First-principles data

ordered PbGe2.5Si2.5 (P3m1), neutral vacancy on the Ge sublattice (V(Ge)) (site 3 of 5), simulation box of 36 atoms by TPSS -> density of states within about 0.4 eV of the Fermi level 0.229 states/eV per atom